DFT results

| compound | symmetry | system | method | remark | total spin magnetic moment of the cell [μ_B] | maximum local spin moment [μ_B] |
|---|---|---|---|---|---|---|
| TiSe<sub>5</sub> | Cmcm, #63 | Bi<sub>Se</sub> (3-fold site), doped with 3.33% bismuth | r2SCAN+D3(BJ) | doubtful: the moment doesn't fit the electron count, so bands are partly filled on this k-mesh | 0.667 | 0.155 |